1. the gas-phase ion-pair formation e⁻ + NiF(OH) → Ni(OH)⁺ + F⁻ + e⁻: B2GP-PLYP-D3(BJ)//ωB97X-D3(BJ) (remark: not checked against measurements) 0 K thermochemical threshold energy 10.18 eV
2. gas-phase ion-pair formation e⁻ + Si(OH)(OEt)3 → Si(OEt)3⁺ + OH⁻ + e⁻: B2GP-PLYP-D3(BJ)//ωB97X-D3(BJ) (remark: not checked against measurements) 0 K thermochemical threshold energy 9.80 eV